Task: estimate the PBEsol ΔSCF on r²SCAN+rVV10 geometries result for a surface N atom (bonded to 2 Si, and to O of the adsorbate; 2.5 Å below the adsorbate-free surface's top heavy atom) beside adsorbed atomic O on β-Si3N4(10-10) with 4.5 NH2 and 4.5 NH per nm² (coverage 0.76 per nm²) (remark: its lab check passed, but had no case like this; at best metastable, as a reacted form is lower; a bond of the surface opens).
Answer: core-level N 1s binding energy (from the vacuum level of the adsorbate-free surface, calibrated to one measured line) 402.96 eV and core-level N 1s binding-energy shift (relative to the substrate's own line) 1.48 eV

Q: What does r²SCAN ΔSCF on r²SCAN+rVV10 geometries give for an N atom (in C2H8NOTi; bonded to H, 2 C and Ti; donating an H bond to O) of the adsorbed product of the step (O)2Ti(NMe2)2* + H2O → (O)2Ti(NMe2)(OH)* + HNMe2 (earlier: Ti(NMe2)4 binds at O-H and loses NMe2 as HNMe2, then the grafted group loses NMe2 as HNMe2 to another O-H) on hydroxylated (001) face of anatase-phase TiO2 bearing 4.7 terminal OH groups per square nanometer (coverage 0.78 per nm²) (remark: its lab check passed, but had no case like this; the real surface's full reconstruction is left out; one NMe2 had taken a further hydrogen beforehand, which the equation doesn't show; the product may have lower forms)?
A: The core-level N 1s binding energy (from the vacuum level of the adsorbate-free surface, calibrated to one measured line) is 406.03 eV.

Q: What does PBEsol ΔSCF on r²SCAN+rVV10 geometries give for a surface N atom (bonded to 3 H and Al; donating 2 H bonds to Cl, donating an H bond to N; 0.1 Å above the adsorbate-free surface's top heavy atom) beside the adsorbed product of the step N-H* + TiCl4 → N-TiCl3* + HCl on AlN(10-10) with one NH2 adsorbed at each top-layer Al site and one H at each top-layer N site (coverage 1.08 per nm²) (remark: its lab check passed, but had no case like this; the product may have lower forms)?
A: The core-level N 1s binding energy (from the vacuum level of the adsorbate-free surface, calibrated to one measured line) is 403.92 eV and the core-level N 1s binding-energy shift (relative to the substrate's own line) is 2.97 eV.

Task: estimate the PBEsol ΔSCF on r²SCAN+rVV10 geometries result for a surface N atom (bonded to 2 H and Si, and to Si of the adsorbate; donating an H bond to I, donating an H bond to N; level with the adsorbate-free surface's top heavy atom) beside reacted SiH2I2 (split into H2ISi (on N) and I (with no bond to the surface)) on Si(100)-(2×1), with one NH2 and one H on each dimer, and every NH2 on the same side of the row (coverage 0.85 per nm²) (remark: its lab check passed, but had no case like this; other products may be lower).
Answer: core-level N 1s binding energy (from the vacuum level of the adsorbate-free surface, calibrated to one measured line) 403.86 eV

Q: What does r²SCAN ΔSCF on r²SCAN+rVV10 geometries give for an N atom (in C12H30N4W; bonded to C and W, and to Hf of the surface) of reacted W(NtBu)2(NMe2)2 (turned into C12H31N4OW (with OH from the slab, on Hf and O)) on hydroxylated (-111) surface of monoclinic HfO2 with 2.3 terminal and 2.3 bridging OH groups per nm² (coverage 0.57 per nm²) (remark: its lab check passed, but had no case like this; other products may be lower)?
A: The core-level N 1s binding energy (from the vacuum level of the adsorbate-free surface, calibrated to one measured line) is 401.75 eV.